Simulation summary

We ran PET-OMAD-S (machine-learned potential) on ScAuGa (P-6m2) and found that its ΔEf is -0.8 eV per atom.
We ran PBEsol+DMFT on MnPt3O8 (R-3m) and found that its highest long-lived on-site d-electron moment in the paramagnetic (PM) phase is 3.030 μ_B and its max. d-shell μ_inst is 3.212 μ_B.
Experimentally, Fe (fcc, Fm-3m) has an ordered moment of 0.7 μB (for Fe, metastable fcc phase). When Fe (iron) (Fm-3m) is calculated with DFT-PBEsol, the N(E) within ~0.2 eV of EF is 1.601 states/eV per atom, the Fermi velocity averaged over the Fermi surface is 3.819 10⁵ m/s, the degree of spin polarisation around EF is -8.56 % and the max. atomic spin moment ms is 0.495 μ_B.
We ran LDA (VWN) on FePd6Sb (P4/mmm) and found that its magnetic moment per atom is 0.6 Bohr magnetons per atom.